LiHfPtGa (space group F-43m, no. 216) / WC / cell volume per atom 15.4 Å^3/atom
Hf6CuAg5 (space group Cmm2, no. 35) / GGA-PBEsol / cell volume per atom 18.4 Å^3/atom
CuGa2S4 (space group I-4, no. 82) / HSE / cell volume per atom 20.8 Å^3/atom
YMo2Al4 (space group I4/mmm, no. 139) / TPSS / cell volume per atom 17.2 Å^3/atom